Calculated properties

RbTl$_2$BSe$_3$ (P2$_1$/m) | r2SCAN+rVV10 | density 6.19 g/cm³ | energy above competing phases 5 meV/atom | cohesive energy 3.48 eV/atom
MgAsS$_3$ (C2/m) | DFT (r2SCAN) | density 2.85 g/cm³ | energy above competing phases 63 meV/atom | cohesive energy 3.38 eV/atom
CsLiPbGeO$_4$ (Cmc2$_1$) | DFT (r2SCAN) | density 5.51 g/cm³ | energy above competing phases 43 meV/atom | cohesive energy 4.33 eV/atom
orthorhombic CuS (Cmcm) | r2SCAN+rVV10 | density 4.81 g/cm³ | energy above competing phases 7 meV/atom | cohesive energy 3.89 eV/atom | states at Fermi level 0.28 per eV per atom [experiment: CuS (P63/mmc): cohesive energy = 668 kJ/mol (heats of formation); CuS (covellite, P63/mmc): density = 4.6 g/cm³]
In$_3$NbS$_2$ (P-6m2) | rev-vdW-DF2 | density 6.06 g/cm³ | energy above competing phases 13 meV/atom | states at Fermi level 0.42 per eV per atom
TlICl (C2/c) | r2SCAN+rVV10 | density 5.53 g/cm³ | energy above competing phases 66 meV/atom | cohesive energy 2.45 eV/atom
YRu3B2 (P6/mmm) | DFT (r2SCAN) | density 8.76 g/cm³ | energy above competing phases 9 meV/atom | cohesive energy 6.40 eV/atom | states at Fermi level 0.60 per eV per atom
Na$_3$NbO$_4$ (C2) | DFT (r2SCAN) | density 3.91 g/cm³ | cohesive energy 5.00 eV/atom [experiment: Na3NbO4 (cubic): density = 3.83 g/cm³]
AgAsS$_2$ (Cc) | r2SCAN+rVV10 | density 4.94 g/cm³ | energy above competing phases 18 meV/atom | cohesive energy 3.26 eV/atom [experiment: AgAsS2 (smithite, C2/c): density = 4.9 g/cm³]
cubic RbSnI$_3$ | r2SCAN+rVV10 | density 4.20 g/cm³ | energy above competing phases 67 meV/atom | cohesive energy 2.69 eV/atom
CaLuO(BO$_3$) (P2$_1$/m) | DFT (r2SCAN) | density 5.43 g/cm³ | energy above competing phases 74 meV/atom | cohesive energy 6.72 eV/atom
CuZr$_3$Te$_6$ (P2$_1$/m) | DFT (r2SCAN) | density 6.03 g/cm³ | energy above competing phases 43 meV/atom | cohesive energy 4.37 eV/atom | states at Fermi level 0.31 per eV per atom